Hf3Ni2IrH3 (space group P-1) by r²SCAN -> total magnetic moment per atom 0.0 μ_B/atom
ScZrAsTe (space group P63mc) by r²SCAN -> total magnetic moment per atom 0.0 μ_B/atom
YRh2B (space group P6222) by r²SCAN -> total magnetic moment per atom 0.0 μ_B/atom
KCrO3F (space group Cc) by r2SCAN+rVV10 -> total magnetic moment per atom 0.0 μ_B/atom
Rb2TaCl6 (space group I4/mmm) by r2SCAN+rVV10 -> total magnetic moment per atom 0.0 μ_B/atom
olivine Mn2GeS4 by r²SCAN -> total magnetic moment per atom 0.0 μ_B/atom
AsClF8 (space group C2/c) by r2SCAN+D4 -> total magnetic moment per atom 0.0 μ_B/atom
CaAuSb (space group F-43m) by HSE06 -> total magnetic moment per atom 0.0 μ_B/atom
ScNiB4 (space group Cmmm) by r²SCAN -> total magnetic moment per atom 0.0 μ_B/atom
Zn2Ni7O10 (space group C2/m) by r2SCAN+U (remark: the magnetic order is undecided) -> total magnetic moment per atom 0.0 μ_B/atom
Ca7Zr3Sb2O18 (space group P3) by r²SCAN -> total magnetic moment per atom 0.0 μ_B/atom
CdMn4O5 (space group I-4) by PBE+U -> total magnetic moment per atom 0.0 μ_B/atom
TiPN3 (space group C2/c) by r2SCAN+rVV10 -> total magnetic moment per atom 0.0 μ_B/atom
MnCo2As (space group I-4) by r²SCAN (remark: the magnetic order is undecided) -> total magnetic moment per atom 0.0 μ_B/atom
U5AlC3 (space group R-3m) by r²SCAN -> total magnetic moment per atom 0.0 μ_B/atom
Fe2V2O7 (space group C2/m) by PBE -> total magnetic moment per atom 0.7 μ_B/atom
BaRu2O6 (space group P-31m) by PBE -> total magnetic moment per atom 0.0 μ_B/atom
half-Heusler TaCoSb by PBE -> total magnetic moment per atom 0.0 μ_B/atom
Ni11Be7P2 (space group C2/m) by r²SCAN -> total magnetic moment per atom 0.0 μ_B/atom
Mg5CdS6 (space group R3) by r2SCANh -> total magnetic moment per atom 0.0 μ_B/atom
LiV(PO4)F (space group P-1) by r2SCAN+U (remark: the magnetic order is undecided) -> total magnetic moment per atom 0.2 μ_B/atom
Cs2AgMnCl6 (space group P42/mnm) by PBE -> total magnetic moment per atom 0.4 μ_B/atom
Tl2HgSe4 (space group Pmn21) by r2SCAN+rVV10 -> total magnetic moment per atom 0.0 μ_B/atom
ZrPSe (space group Immm) by r²SCAN -> total magnetic moment per atom 0.0 μ_B/atom
spinel Fe2GeO4 by r2SCAN+U -> total magnetic moment per atom 0.0 μ_B/atom
CaCu4Ge2 (space group I4/mcm) by r²SCAN -> total magnetic moment per atom 0.0 μ_B/atom
SrGe(AsO4)2 (space group C2/m) by HSE06 -> total magnetic moment per atom 0.0 μ_B/atom
AuCd (space group P63/mmc) by r²SCAN -> total magnetic moment per atom 0.0 μ_B/atom
Na7O2I3 (space group I4/mmm) by r²SCAN -> total magnetic moment per atom 0.0 μ_B/atom
B2 ZrN by r²SCAN (remark: the magnetic order is undecided) -> total magnetic moment per atom 0.0 μ_B/atom
CrTiF5 (space group C2/c) by r2SCAN+U -> total magnetic moment per atom 0.0 μ_B/atom [measured: saturation moment per atom = 0.254 μB]
LiTlSnF6 (space group P312) by r2SCAN+rVV10 -> total magnetic moment per atom 0.0 μ_B/atom